DFT results

| compound | space group | system | method | lowest Γ-point phonon frequency excluding acoustic modes (imaginary reported as negative) [cm^-1] |
|---|---|---|---|---|
| Sn3Si7 | I-4m2 | -0.5% biaxial strain in the (001) plane | SevenNet-0 (machine-learned potential) | 37.33 |